Computed values

FrGaS2 [C2/c, #15] / r2SCAN+rVV10 / heat of formation: -1.2 eV per atom
LaPdCuZn [R3m, #160] / r²SCAN / elastic stiffness C11: 134 GPa / elastic stiffness C12: 63.4 GPa / elastic stiffness C13: 55.3 GPa / elastic stiffness C33: 111 GPa / elastic stiffness C44: 20.5 GPa / elastic stiffness C14: 0.6 GPa
V4O9 [Pnma, #62] / r2SCAN+U / interband ε_2 at 3 eV: 1.2 / interband ε_2 at 5 eV: 6.3
ordered Ta0.5Nb0.5Mn [P4/mmm, #123] / r²SCAN / plasma energy ħω_p: 4.93 eV / v_F,rms: 7.24 ×10⁵ m/s / λ × ρ_0: 14.8 ×10⁻¹⁶ Ω m² / lowest plasma frequency ω_p: 4.92 eV / ħω_p (max): 4.94 eV / ρλ product along the best axis: 14.7 ×10⁻¹⁶ Ω m²
Fr2SiCl6 [Fm-3m, #225] / r2SCAN+rVV10 / average volume of francium atoms by Bader partitioning: 39.4 Å³ / average volume of silicon atoms by Bader partitioning: 4.4 Å³ / average volume of chlorine atoms by Bader partitioning: 30.4 Å³
Sc3RhZn3Ge2 [P-62m] / r²SCAN / unscreened Drude plasma energy: 3.15 eV / minimum unscreened ħω_p over polarizations: 3.05 eV / lowest volume plasmon energy E_p: 14.99 eV / fraction of incident sunlight absorbed by an opaque specimen: 48 % / visible light transmission (VLT) through a 10 nm film: 31 % / hyperbolic window width: 0.00 eV
RuAgAs [P4/nmm] / r²SCAN / optical dielectric constant (real part, 633 nm): 15 / ε″(633 nm): 31
C4H5LiO2 [C2/c, #15] / r2SCAN+rVV10 / CB effective mass m_n* within the layers: 8.9 m0 / n-type DOS effective mass: 12 m0 / N_C (300 K): 9.9e+20 cm⁻³ / ΔE to next CB: 0.00 eV / m_h: 2.6 m0 / m_h* (∥ layers): 3.5 m0
SnGeSe3 [P-31m] / r2SCAN+rVV10 / minimum germanium–selenium bond distance d_min: 2.36 Å / minimum tin–selenium bond distance d_min: 2.89 Å
CaMgTi2O6 [C2/c, #15] / r²SCAN / n-type DOS effective mass: 19 m0 / N_C (300 K): 2e+21 cm⁻³ / ΔE to next CB: 0.00 eV / m_h: 4.2 m0 / valence-band density-of-states effective mass: 6.8 m0 / 300 K effective density of valence-band states N_V: 4.5e+20 cm⁻³
InV(BF4)F2 [P1] / r2SCAN+U+rVV10 / V_zz(In): -16.3 ×10²¹ V/m² / indium electric field gradient (EFG) asymmetry parameter: 0.83 / magnitude of the In quadrupole coupling constant: 304 MHz / highest NQR transition frequency for In: 47.8 MHz / V_zz(V): 3.83 ×10²¹ V/m² / vanadium electric field gradient (EFG) asymmetry parameter: 0.39
La2MgCu2 [P4/mbm, #127] / r²SCAN / ρ × λ (worst axis): 16.9 ×10⁻¹⁶ Ω m²